Simulation summary

## CCHCH(C)O(ads) → CCHCHO(ads) + C(ads) on Ru(0001)
rev-vdW-DF2 results
remark: this method missed its lab check
activation barrier from the adsorbed reactant: 0.70 eV

## the reaction Mo(CO)(NO)* → Mo(CO)* + NO* on Mo(110)
RPBE//rev-vdW-DF2 results
remark: the saddle has no imaginary mode on a rigid slab; an earlier saddle may be higher
activation barrier from the adsorbed reactant: 0.70 eV

## the reaction CCHCHC(CH)CHC* → CCHCHC(C)CHC* + H* on Rh(111)
r2SCAN+rVV10//rev-vdW-DF2 results
remark: the same calculation in rev-vdW-DF2 missed its lab check; the slab's lower magnetic state isn't used
activation barrier from the adsorbed reactant: 0.44 eV